Within r2SCAN, BiSbNb2O8 (space group Cm) (2 + 2 superlattice) is found to have a mean distance from Bi to its 7 nearest neighbours of 2.462 Å and a mean distance from Sb to its 7 nearest neighbours of 2.418 Å.